Simulation summary

We ran r²SCAN-L on PtIr2Sc4(10-11) surface (space group No. 166) (11.5 Å slab) and found that its theoretical band gap is 0.00 eV.

We ran r²SCAN+SOC on BiSb3Te6 (space group No. 44) (remark: doubtful: it includes the strain energy of another functional's geometry) and found that its formation energy is 0.01 eV/atom.

We ran HSE06 on Ga4In4P7As (space group No. 8) and found that its theoretical widest gap near the Fermi level is 1.390 eV and its theoretical gap between filled and empty levels is 1.390 eV.

When a neutral Cs interstitial in Cs2As3 (space group Fmmm) (30-atom cell, Cs-rich) is calculated with HSE06 (remark: doubtful: it includes the strain energy of another functional's geometry), the formation energy is 0.73 eV.

We ran r²SCAN on a neutral Hf interstitial in vacancy-ordered double perovskite Rb2HfCl6 (space group Fm-3m) (36-atom cell) (remark: doubtful: the moment doesn't fit the electron count, so bands are partly filled on this k-mesh) and found that its net spin moment of the cell is 2.5 μB and its largest spin moment on one atom is 1.031 μB.

When the (10-10) surface of Nb2Cu3Al (space group P63/mmc) (4.3 Å film) is calculated with HSE12s, the theoretical band gap is 0.00 eV.

When CaAu2Al (space group P63/mmc) is calculated with r²SCAN+rVV10 (remark: doubtful: it includes the strain energy of another functional's geometry), the formation energy is -0.69 eV/atom.

When SnCu2P2(11-20) surface (space group No. 164) (3.8 Å slab) is calculated with HSE06, the theoretical band gap is 0.00 eV.